Simulation summary

HSE gives Hf4Ta2O13 in P1, no. 1 a calculated direct band gap of 5.12 eV and a mass density of 10.68 g/cm³.